Calculations on the (v_Ga–B_Ga) defect complex in zinc blende GaAs (q = -1, S = 1, approx. Cs point group) with PBEsol on HSE06 geometries yield a N↑ − N↓ summed over all As atoms of 1.65 electrons, a N↑ − N↓ summed over all B atoms of 0.01 electrons and a N↑ − N↓ summed over all Ga atoms of 0.34 electrons.